DFT results

one Al atom on free-standing pristine hexagonal bilayer SiO2
functional: r2SCAN+rVV10
remark: not checked against measurements
out-of-plane migration barrier through the layer from the landing site: 0.97 eV